First-principles data

crystal	space group	theory	shear modulus [GPa]	Young's modulus [GPa]	Poisson ratio	density [g/cm³]	hydrostatic bulk modulus [GPa]	universal anisotropy index	lab value
nickel monotelluride	R-3m	r2SCAN+rVV10	21.9	57.0	0.30	7.37	46.3	0.46	NiTe (NiAs type, P63/mmc): density 8.08 g/cm³ (powder, pycnometry); NiTe (P63/mmc): bulk modulus 103 GPa
Al5CuIrLa	Imm2	r2SCAN	59.5	149	0.26	6.10	101	0.16	-
Sc2Co12As7	P-6	r2SCAN	77.2	202	0.31	8.14	173	0.03	-
Hf2Pd9Ag	P4/mmm	r2SCAN	66.8	178	0.33	12.5	175	0.88	-
Co2TeO3Cl2	P21/m	r2SCAN+U+rVV10	24.0	62.7	0.31	4.59	49.1	2.2	-
zirconium tin carbide MAX phase	-	r2SCAN	86.7	215	0.24	7.19	137	0.05	Young's modulus 178 GPa (211 MAX phase), density 7.16 g/cm³ (211 MAX phase, theoretical density from lattice parameters)
Ca2LuNbO6	P21/c	r2SCAN	88.4	223	0.26	5.77	157	0.12	-
KLiMnO2	C2/m	r2SCAN+U	27.7	72.2	0.30	3.29	59.2	1.3	-
GaIr5Y2B2	P4/mbm	r2SCAN	100	261	0.30	14.3	218	0.13	-
AlZrSc	I4mm	r2SCAN	43.8	112	0.29	4.31	87.2	5.3	-
BaGeP	P21/m	r2SCAN+rVV10	16.3	42.7	0.31	4.51	37.1	6.3	-
BiSn4La3	I4/mcm	r2SCAN	26.7	68.9	0.29	7.49	55.0	0.12	-
V2HoK3O8	P-3m1	r2SCAN	26.7	68.0	0.27	3.75	48.6	2.0	-
titanium(IV) oxide	Pbcn	r2SCAN	110	280	0.28	4.28	207	0.30	TiO2 (P42/mnm): Poisson's ratio 0.28 (296 K, purity 99.6%, sample density 4.01 g/cm3); TiO2 (rutile, P42/mnm): shear modulus 115 GPa, Young's modulus 277 GPa, density 4.25 g/cm³, bulk modulus 224 GPa
samarium sesquitelluride	Pnma	r2SCAN+rVV10	30.0	76.5	0.28	7.23	56.3	0.17	density 7.31 g/cm³ (orthorhombic)
VNb3O8	Cm	r2SCAN+U	53.9	145	0.34	4.76	147	1.1	-